Computed values

* Co2 O4 Rb5 (P$\bar{1}$): GGA-PBEsol highest spin magnetic moment among all atomic sites 2.139 μ_B
* scandium chromite (Pnma), (001) face, 10.0 Å thick: HSE (remark: not the ground state) highest spin magnetic moment among all atomic sites 2.563 μ_B
* MgZn5SSe5 (Pm), neutral Zn vacancy (site 1 of 5), 24-atom cell: DFT-LDA highest spin magnetic moment among all atomic sites 0.008 μ_B
* Mo2 O8 Pr1 Tl1 (P4/nnc): GGA-PBEsol highest spin magnetic moment among all atomic sites 1.850 μ_B
* GdNbO4 (C2/c): LDA+U highest spin magnetic moment among all atomic sites 6.858 μ_B
* MoI3 (Pmmn), Se substituting for I (site 2 of 4), 1 in 24: RS-DDH (remark: doubtful: the cell may not be fully relaxed) highest spin magnetic moment among all atomic sites 2.299 μ_B
* HfMoSn2Se8 (C2/m), sheet, 2 layers: HSE12s (remark: not the ground state) highest spin magnetic moment among all atomic sites 1.634 μ_B
* Co1 Fe3 Mn1 Ni1 Pd2 (C2/m): HSE highest spin magnetic moment among all atomic sites 4.038 μ_B
* Fe1 O4 Rb2 Tl1 (I$\bar{4}$): GGA-PBEsol (remark: not the ground state) highest spin magnetic moment among all atomic sites 3.715 μ_B
* Sr2UAg2S5 (C2/m): GGA-PBEsol highest spin magnetic moment among all atomic sites 1.982 μ_B
* Co2 Ta1 (Fd$\bar{3}$m): r²SCAN highest spin magnetic moment among all atomic sites 1.397 μ_B
* PuBr3 (Cmcm): rVV10+SOC highest spin magnetic moment among all atomic sites 4.729 μ_B, maximum on-site orbital magnetic moment (absolute value) 2.983 μ_B
* Co1 Mn2 O6 (C2/m), 2D slab, layer count 2: HSE06+D3(BJ) (remark: not the ground state) highest spin magnetic moment among all atomic sites 2.806 μ_B
* MgMnC2O6 (R-3): PBEsol+SOC highest spin magnetic moment among all atomic sites 4.505 μ_B, maximum on-site orbital magnetic moment (absolute value) 0.000 μ_B
* Br6 K2 V1 (C2/m), (001) face, 11.8 Å thick: r2SCAN+D3(BJ)-ATM highest spin magnetic moment among all atomic sites 1.081 μ_B
* O6 Pt1 Ra2 Sc1 (Fm$\bar{3}$m), Ir at the Pt position (Ir$_{\mathrm{Pt}}$), on 1 of 4 sublattice sites: HSE highest spin magnetic moment among all atomic sites 1.351 μ_B
* BaCoTe2O8 (C2/m): r2SCAN+rVV10 highest spin magnetic moment among all atomic sites 2.602 μ_B
* Ag1 P2 S6 V1, 2D slab: DFT-LDA (remark: not the ground state) highest spin magnetic moment among all atomic sites 1.766 μ_B
* Li1 Mn1 Sb1 (P4/nmm), neutral H interstitial defect (H$_{\mathrm{i}}$), supercell of 24 atoms: GGA-PBEsol (remark: doubtful) highest spin magnetic moment among all atomic sites 3.780 μ_B
* Cl6 Co1 Tc1 (P$\bar{3}$1m), neutral Tc antisite on the Cl site (Tc$_{\mathrm{Cl}}$), supercell of 24 atoms: MGGAC highest spin magnetic moment among all atomic sites 2.708 μ_B
* Br4 Mn1 Pb1 (P2/m), 2D slab, layer count 2: r2SCAN+rVV10 highest spin magnetic moment among all atomic sites 4.622 μ_B
* Ca1 Cl4 Mn1 (P2/m), 2D slab, layer count 2: r²SCAN highest spin magnetic moment among all atomic sites 4.581 μ_B
* MnHfF6 (R-3): PBEsol+U highest spin magnetic moment among all atomic sites 4.695 μ_B
* Ca2 Ga2 O5 (Ima2), Cd at the Ga position (Cd$_{\mathrm{Ga}}$) (4-fold site), 25% Cd doping: HSE highest spin magnetic moment among all atomic sites 0.227 μ_B
* Ag1 Tb1 Te2 (P$\bar{4}$2$_1$m), (100) face, 3.5 Å thick: DFT-LDA (remark: not the ground state) highest spin magnetic moment among all atomic sites 6.098 μ_B
* ferric fluoride (I4$_1$/amd), Co at the Fe position (Co$_{\mathrm{Fe}}$), on 1 of 8 sublattice sites: GAM highest spin magnetic moment among all atomic sites 4.167 μ_B
* Mg1 Ni1 O2 (P$\bar{6}$m2): r²SCAN highest spin magnetic moment among all atomic sites 1.635 μ_B
* In2 Ir1 O6 (P4$_2$/mnm), (001) face, 14.7 Å thick: HSE highest spin magnetic moment among all atomic sites 1.368 μ_B
* Ba3MgTa2O9 (P-3m1), Mo substituting for Ta, 1 in 6: MVS (remark: doubtful: differences from other cells or methods may come from unequal k-meshes, smearings or other settings) highest spin magnetic moment among all atomic sites 0.776 μ_B
* double perovskite La$_2$FeCoO$_6$ (R$\bar{3}$): HSE12 highest spin magnetic moment among all atomic sites 4.158 μ_B
* VMn2Se3 (Pm): SCAN+rVV10 (remark: doubtful: the cell isn't fully relaxed) highest spin magnetic moment among all atomic sites 4.062 μ_B
* Cr1 I6 Li1 Rb2, (10$\bar{1}$0)-oriented film, ≈14-Å-thick layer, indices in the ordered crystal's lattice basis: SOGGA highest spin magnetic moment among all atomic sites 2.976 μ_B